Within r2SCAN on HSE06 geometries, Cl on O's site next to Hf on Zr's site in monoclinic ZrO2 (P21/c) (charge 0, spin 1/2, on the O site with 3 Zr at a mean 2.09 Å, about C1 symmetry, nucleus: Zr with 7 O at 2.06 to 2.29 Å, 3.12 Å from the atom with the most spin) (remark: not checked against measurements) is found to have a quadrupolar coupling constant of ⁹¹Zr of -8.28 MHz.
A substitutional W impurity at the Hf site in ordered Hf0.5Zr0.5O2 (Pc) (polar orthorhombic phase, Hf and Zr in alternate (001) planes, charge +1, spin 1/2, about C1 symmetry, nucleus: Zr with 7 O at 2.03 to 2.28 Å, 3.49 Å from the atom with the most spin) was studied in PBEsol on HSE06 geometries (remark: not checked against measurements), where its quadrupolar coupling constant of ⁹¹Zr equals 23.5 MHz.